Computed values

PBEsol predicts that orthorhombic Pb₄Ir₂Pt₂C₃N (Fmmm) has a DOS within ~0.4 eV of E_F of 0.384 states/eV per atom. r²SCAN predicts that cubic RuAl₃ (Pm-3n) (remark: without LO-TO splitting) has a highest optical phonon frequency at Γ of 587 cm^-1.